DFT results

Li2AgAsI6 (space group R-3) by PBE0 → theoretical minimum vertical band gap 3.483 eV
GeIBr$_{2}$ (space group C2/m, no. 12), at 3 GPa by DFT-LDA → theoretical minimum vertical band gap 2.018 eV
CsGaTe2 (space group Ama2) by WC → theoretical minimum vertical band gap 1.591 eV
Au$_{2}$HgSnS$_{2}$Te$_{2}$ (space group Fmm2, no. 42) by HSE → theoretical minimum vertical band gap 0.247 eV
CaGeH6 (space group R-3) by HSE → theoretical minimum vertical band gap 2.836 eV
Cu4SiGeS6 (space group P1) by evGW0@r2SCAN → theoretical minimum vertical band gap 1.270 eV
LaAgTiO4 (space group P4/nmm), at 12 GPa by HSE → theoretical minimum vertical band gap 4.153 eV
CaSF6 (space group C2/m) by MS1 → theoretical minimum vertical band gap 4.283 eV
orthorhombic Zr2AlLiO6 (space group Pmm2) by r²SCAN → theoretical minimum vertical band gap 2.871 eV
Ba$_{3}$Sn$_{2}$O$_{7}$ (space group Cmmm, no. 65), -0.8% biaxial strain in the (100) plane by r²SCAN → theoretical minimum vertical band gap 2.645 eV
SnTaO$_{3}$ (space group C2, no. 5), -0.8% biaxial strain in the (100) plane by r2SCANh (remark: doubtful) → theoretical minimum vertical band gap 0.525 eV
GaAlSe2 (space group P-6m2), -3% biaxial strain in the (0001) plane by HSE06+D3 → theoretical minimum vertical band gap 3.195 eV, median of the energy distribution of optical transitions 6.197 eV, E(ε) − E(0) 18.01 meV atom⁻¹, mean in-plane stress σ$_{∥}$ (positive = tensile) -3.975 GPa
stannite Ag$_{2}$ZnSiSe$_{4}$, -1.5% biaxial strain in the (001) plane by HSE12s → theoretical minimum vertical band gap 1.675 eV
C2H8N6NiS2 (space group P21/c), at 2 GPa by HSE → theoretical minimum vertical band gap 3.285 eV
C$_{2}$H$_{6}$Zn (space group P2$_{1}$/c, no. 14), at 2 GPa by r2SCAN+D3(BJ) → theoretical minimum vertical band gap 4.747 eV
C7H6ClN3O4S2 (space group P1), +1.5% biaxial strain in the (001) plane, other dimensions held by r2SCAN+D3(BJ)-ATM → theoretical minimum vertical band gap 3.789 eV
Sr$_{2}$Ca$_{2}$Sb$_{2}$S (space group I4/mmm, no. 139), +4.5% shear strain between [001] and [110] by HSE → theoretical minimum vertical band gap 1.704 eV, hole effective mass m$_{h}$* harmonically averaged over directions 0.344 m0, E(ε) − E(0) 4.095 meV atom⁻¹, stress in shear 0.882 GPa
Sr4Sn3O10 (space group I4/mmm), +2.4% biaxial strain in the (100) plane by HSE → theoretical minimum vertical band gap 3.576 eV
InGa$_{6}$P$_{4}$As$_{3}$ (space group R3m, no. 160) by HSE → theoretical minimum vertical band gap 1.653 eV, hole effective mass m$_{h}$* harmonically averaged over directions 0.230 m0
Na4AuI5 (space group R-3m) by mBJ → theoretical minimum vertical band gap 2.452 eV
NaBeAs (space group P6$_{3}$/mmc, no. 194), +1% biaxial strain in the (10-10) plane by HSE → theoretical minimum vertical band gap 2.067 eV
PNbO$_{4}$ (space group C2/c, no. 15) by DFT-LDA → theoretical minimum vertical band gap 2.144 eV
Ga5Al3P8 (space group Amm2), -3% uniaxial strain along [001] by HSE → theoretical minimum vertical band gap 1.983 eV, E(ε) − E(0) 5.698 meV atom⁻¹, uniaxial tensile stress (negative in compression) -2.877 GPa
GaAl$_{2}$As$_{3}$ (space group P3m1, no. 156) by rSCAN → theoretical minimum vertical band gap 1.490 eV